HSE06-D3(BJ)//r²SCAN+rVV10 predicts that the reaction [C4H9S]* + ZrCp(NMe2)3 → NMe2* + [C4H9S]Zr(C5H5)(NMe2)2 (ZrCp(NMe2)3 = (cyclopentadienyl)tris(dimethylamido)zirconium) at a full inhibitor layer of butanethiol (bound by BuSH + OH* → C4H9S* + H2O; 3.3 per nm²), less one molecule per cell, on amorphous HfO2 with 6.7 OH per nm² (1.19 nm² cell) (remark: not checked against measurements; in the adsorbed product the ligand only bridges to the surface; one patch of a glass that a learned potential made) has an energy change of reaction from isolated reactants to adsorbed products of -0.50 eV.